DFT results

r2SCAN+rVV10 predicts that As5P3 [P1, triclinic] has an energy of mixing from P and As in the Cmce structure of 39.87 meV/atom. PBEsol predicts that AsP3 [P-1, triclinic] (remark: doubtful: it includes the strain energy of another functional's geometry) has an energy of mixing from P and As in the Cmce structure of 23.88 meV/atom.